orthorhombic ordered Zr$_{0.5}$Hf$_{0.5}$Si (Pmc2$_1$, orthorhombic) by DFT (PBE) => DOS near E$_F$ (about ±0.2 eV) 0.242 states/eV per atom
cubic ZrOSe (F$\bar{4}$3m, cubic) by HSE06@PBE => theoretical band gap E$_g$ 2.36 eV
cubic Sr$_2$CaWO$_6$, under an applied pressure of 4 GPa by DFT (PBEsol) => unit-cell parameter a 8.140 Å, D$_{calc}$ 6.098 g/cm3, nearest-neighbor distance averaged over all atoms 2.122 Å, d$_{min}$(Sr–first shell) 2.881 Å, longest center-to-vertex distance in the Sr coordination polyhedron 2.881 Å, dilatation ΔV/V -2.862 %
hcp Ni (P63/mmc), +3% biaxial strain in the (0001) plane, other dimensions held by EAM (force field) => minimum optical phonon frequency ω$_{min}$ at the Γ point (imaginary modes negative) 141.6 cm-1